According to r2SCAN, neutral antisite Zr on the Ag sublattice in Zr5Ag [P4/mmm] (Ag-rich environment, 24 atoms per supercell) has a defect formation enthalpy ΔHf of 1.2 eV.